Calculated properties

Q: What does r2SCAN give for the (001) surface of Re5PtB (space group Cmcm)?
A: The surface energy is 3.0 J/m2.

Q: What does r2SCAN+rVV10 give for orthorhombic O4SnV (space group Cmmm)?
A: The magnetic moment is 0.2 μB/atom.

Task: estimate the r2SCAN result for orthorhombic Bi6NiRh2 (space group Pnnm).
Answer: shear modulus 37 GPa and Young's modulus 96 GPa

Q: What does r2SCAN give for trigonal AgCu5Li11NaSn6 (space group P3m1)?
A: The volume is 16 Å³/atom.

Q: What does r2SCAN give for monoclinic Al4F15Pd (space group C2/c) (remark: the magnetic order is undecided)?
A: The largest atomic moment is 0.63 μB, the magnetisation is 0.05 T and the lead of parallel spins over the best other order is 0.0 meV per magnetic atom.

Task: estimate the r2SCAN result for the (02-21) surface of Sc2HfTaRu4 (space group R-3m).
Answer: surface energy 2.7 J/m2

Q: What does r2SCAN give for Cr3Si-type Mo3Pt?
A: The formation energy is -0.1 eV/atom.

Q: What does r2SCAN+rVV10 give for orthorhombic Ac3BiS6Sc2 (space group Cmc2_1)?
A: The volume is 27 Å³/atom.

Task: estimate the band alignment (HSE06, as a correction to r2SCAN+rVV10) result for a (001)-oriented surface of tetragonal I2Na2SrTe (space group P4/nmm).
Answer: limiting barrier from InP by HSE06 -0.50 eV, barrier for holes from InP by HSE06 at the most stable face -0.50 eV and barrier for electrons from InP by HSE06 at the most stable face 1.89 eV

Q: What does r2SCAN+rVV10 give for defect chalcopyrite In2Se4Zn?
A: The formation energy is -0.7 eV/atom.

Q: What does r2SCAN give for a (20-1)-oriented surface of monoclinic AlFe2Pt2Rh (space group P2/m)?
A: The surface energy is 1.9 J/m2.

Task: estimate the r2SCAN+rVV10 result for triclinic Al2Cs7In7S16 (space group P1).
Answer: volume 30 Å³/atom